Calculated properties

Zn4S2TeSe [No. 82], (1,1) superlattice; DFT-PBEsol; average volume per atom 22 Å³ per atom